Relaxed structures from a DFT study of the reaction NMe2* + H* → HNMe2 (ligand's removal by adsorbed hydrogen; following HNMe2 → NMe2* + H*) on bare W(110)

They can include metastable forms and reference structures, such as a clean host or a free molecule. Learned potentials proposed many of the starting structures, and made any amorphous part.

A slab (C2H7NW64), relaxed in r2SCAN+rVV10 with the first 32 atoms held:
74
Lattice="10.9511 0 0 -3.6504 10.3248 0 0 0 22.5" pbc="T T F"
W 0.913 1.291 6
W 3.65 1.291 6
W 6.388 1.291 6
W 9.126 1.291 6
W 0 3.872 6
W 2.738 3.872 6
W 5.475 3.872 6
W 8.213 3.872 6
W -0.913 6.453 6
W 1.825 6.453 6
W 4.563 6.453 6
W 7.301 6.453 6
W -1.825 9.034 6
W 0.913 9.034 6
W 3.65 9.034 6
W 6.388 9.034 6
W 0 0 8.235
W 2.738 0 8.235
W 5.476 0 8.235
W 8.213 0 8.235
W -0.913 2.581 8.235
W 1.825 2.581 8.235
W 4.563 2.581 8.235
W 7.301 2.581 8.235
W -1.825 5.162 8.235
W 0.913 5.162 8.235
W 3.65 5.162 8.235
W 6.388 5.162 8.235
W -2.738 7.744 8.235
W 0 7.744 8.235
W 2.738 7.744 8.235
W 5.475 7.744 8.235
W 0.91 1.294 10.479
W 3.642 1.29 10.481
W 6.383 1.299 10.49
W 9.119 1.302 10.482
W 0.002 3.871 10.477
W 2.742 3.861 10.483
W 5.487 3.864 10.486
W 8.224 3.872 10.475
W -0.908 6.454 10.482
W 1.825 6.45 10.474
W 4.562 6.452 10.465
W 7.302 6.457 10.478
W -1.825 9.031 10.481
W 0.913 9.03 10.475
W 3.653 9.034 10.464
W 6.389 9.036 10.476
W 10.944 0.008 12.637
W 10.022 2.583 12.644
W -1.817 5.157 12.635
W 0.915 5.155 12.642
W 3.646 5.178 12.627
W 6.39 5.188 12.61
W -0.001 7.741 12.645
W 2.748 7.729 12.634
W -2.724 7.752 12.641
W 5.471 7.752 12.634
W 1.845 10.273 12.61
W 4.571 10.31 12.632
W 7.284 2.545 12.736
W 1.833 2.59 12.658
W 4.588 2.62 12.741
W -0.914 10.311 12.652
H 3.097 1.679 13.772
N 5.941 2.555 14.474
H 5.834 0.423 14.796
H 6.056 4.67 14.85
C 5.872 1.376 15.355
C 5.986 3.711 15.389
H 6.766 1.302 15.985
H 4.979 1.422 15.988
H 6.858 3.641 16.048
H 5.072 3.771 15.992

A slab (C2H7NW64), relaxed in r2SCAN+rVV10 with the first 32 atoms held:
74
Lattice="10.9511 0 0 -3.6504 10.3248 0 0 0 22.5" pbc="T T F"
W 0.913 1.291 6
W 3.65 1.291 6
W 6.388 1.291 6
W 9.126 1.291 6
W 0 3.872 6
W 2.738 3.872 6
W 5.475 3.872 6
W 8.213 3.872 6
W -0.913 6.453 6
W 1.825 6.453 6
W 4.563 6.453 6
W 7.301 6.453 6
W -1.825 9.034 6
W 0.913 9.034 6
W 3.65 9.034 6
W 6.388 9.034 6
W 0 0 8.235
W 2.738 0 8.235
W 5.476 0 8.235
W 8.213 0 8.235
W -0.913 2.581 8.235
W 1.825 2.581 8.235
W 4.563 2.581 8.235
W 7.301 2.581 8.235
W -1.825 5.162 8.235
W 0.913 5.162 8.235
W 3.65 5.162 8.235
W 6.388 5.162 8.235
W -2.738 7.744 8.235
W 0 7.744 8.235
W 2.738 7.744 8.235
W 5.475 7.744 8.235
W 0.908 1.289 10.476
W 3.653 1.282 10.481
W 6.377 1.291 10.483
W 9.123 1.289 10.474
W -0.001 3.874 10.464
W 2.747 3.869 10.49
W 5.465 3.88 10.486
W 8.213 3.871 10.465
W -0.911 6.454 10.475
W 1.838 6.451 10.482
W 4.559 6.463 10.475
W 7.304 6.456 10.478
W -1.828 9.033 10.481
W 0.917 9.033 10.479
W 3.649 9.035 10.477
W 6.388 9.039 10.482
W 8.205 0 12.642
W 1.77 2.583 12.61
W 7.318 2.582 12.627
W 10.021 2.587 12.635
W -1.816 5.161 12.634
W 0.896 5.164 12.631
W 6.412 5.172 12.61
W 0.01 7.74 12.637
W 2.744 7.73 12.645
W 5.467 7.75 12.634
W -2.734 7.76 12.641
W 7.299 10.322 12.645
W 5.481 0.011 12.658
W 4.591 2.618 12.741
W 3.621 5.135 12.736
W -0.925 10.319 12.652
H 4.201 0.9 13.772
N 4.087 3.875 14.474
H 2.12 3.054 14.806
H 6.046 4.691 14.839
C 3.001 3.424 15.361
C 5.165 4.31 15.382
H 3.348 2.608 16.006
H 5.528 3.472 15.989
H 2.628 4.248 15.98
H 4.811 5.113 16.037

A slab (C2H7NW64), relaxed in r2SCAN+rVV10 with the first 32 atoms held:
74
Lattice="10.9511 0 0 -3.6504 10.3248 0 0 0 22.5" pbc="T T F"
W 0.913 1.291 6
W 3.65 1.291 6
W 6.388 1.291 6
W 9.126 1.291 6
W 0 3.872 6
W 2.738 3.872 6
W 5.475 3.872 6
W 8.213 3.872 6
W -0.913 6.453 6
W 1.825 6.453 6
W 4.563 6.453 6
W 7.301 6.453 6
W -1.825 9.034 6
W 0.913 9.034 6
W 3.65 9.034 6
W 6.388 9.034 6
W 0 0 8.235
W 2.738 0 8.235
W 5.476 0 8.235
W 8.213 0 8.235
W -0.913 2.581 8.235
W 1.825 2.581 8.235
W 4.563 2.581 8.235
W 7.301 2.581 8.235
W -1.825 5.162 8.235
W 0.913 5.162 8.235
W 3.65 5.162 8.235
W 6.388 5.162 8.235
W -2.738 7.744 8.235
W 0 7.744 8.235
W 2.738 7.744 8.235
W 5.475 7.744 8.235
W 0.908 1.293 10.476
W 3.642 1.29 10.474
W 6.382 1.298 10.487
W 9.119 1.302 10.482
W 0 3.87 10.478
W 2.743 3.862 10.487
W 5.486 3.862 10.491
W 8.223 3.871 10.474
W -0.91 6.456 10.48
W 1.824 6.452 10.475
W 4.56 6.454 10.466
W 7.302 6.457 10.476
W -1.828 9.033 10.482
W 0.913 9.032 10.474
W 3.652 9.035 10.465
W 6.388 9.037 10.477
W 0.004 0.013 12.636
W 2.736 0.005 12.631
W 10.025 2.591 12.645
W -1.823 5.159 12.636
W 0.889 5.176 12.639
W 3.635 5.188 12.646
W 6.397 5.191 12.613
W -0.013 7.743 12.644
W 2.737 7.727 12.636
W 5.462 7.746 12.63
W -2.736 7.751 12.643
W 1.824 10.29 12.613
W 4.564 10.312 12.627
W 7.289 2.55 12.735
W 1.837 2.59 12.666
W 4.59 2.596 12.73
H 3.279 3.507 13.784
N 5.97 2.572 14.468
H 5.878 0.448 14.816
H 6.051 4.697 14.816
C 5.908 1.405 15.366
C 5.996 3.741 15.365
H 6.801 1.35 16
H 5.013 1.454 15.995
H 6.868 3.696 16.025
H 5.08 3.798 15.965

A slab (C2H7NW64), relaxed in r2SCAN+rVV10 with the first 32 atoms held:
74
Lattice="10.9511 0 0 -3.6504 10.3248 0 0 0 22.5" pbc="T T F"
W 0.913 1.291 6
W 3.65 1.291 6
W 6.388 1.291 6
W 9.126 1.291 6
W 0 3.872 6
W 2.738 3.872 6
W 5.476 3.872 6
W 8.213 3.872 6
W -0.913 6.453 6
W 1.825 6.453 6
W 4.563 6.453 6
W 7.301 6.453 6
W -1.825 9.034 6
W 0.913 9.034 6
W 3.65 9.034 6
W 6.388 9.034 6
W 0 0 8.235
W 2.738 0 8.235
W 5.476 0 8.235
W 8.213 0 8.235
W -0.913 2.581 8.235
W 1.825 2.581 8.235
W 4.563 2.581 8.235
W 7.301 2.581 8.235
W -1.825 5.162 8.235
W 0.913 5.162 8.235
W 3.65 5.162 8.235
W 6.388 5.162 8.235
W -2.738 7.744 8.235
W 0 7.744 8.235
W 2.738 7.744 8.235
W 5.476 7.744 8.235
W 0.902 1.298 10.486
W 3.646 1.301 10.483
W 6.386 1.292 10.477
W 9.115 1.291 10.475
W 0.006 3.863 10.49
W 2.747 3.872 10.481
W 5.478 3.868 10.479
W 8.22 3.86 10.482
W -0.915 6.453 10.464
W 1.825 6.458 10.476
W 4.563 6.457 10.481
W 7.3 6.451 10.475
W -1.824 9.035 10.465
W 0.913 9.037 10.474
W 3.646 9.033 10.483
W 6.387 9.03 10.478
W 5.474 0.008 12.642
W 8.205 0.007 12.635
W 7.317 2.58 12.644
W 0.892 5.214 12.61
W 6.395 5.154 12.637
W 9.119 5.177 12.632
W -2.734 7.735 12.634
W 2.739 7.746 12.645
W 5.462 7.734 12.641
W -0.011 7.758 12.635
W -0.907 10.31 12.627
W 7.299 10.298 12.61
W 1.801 2.541 12.741
W -0.896 2.62 12.736
W 4.555 2.573 12.659
W 3.652 5.176 12.652
H 3.291 3.483 13.772
N 0.448 2.603 14.473
H 0.308 0.487 14.845
H 0.599 4.732 14.802
C 0.395 1.444 15.385
C 0.513 3.78 15.358
H 1.312 1.372 15.982
H -0.471 1.522 16.05
H 1.386 3.713 16.018
H -0.397 3.874 15.96
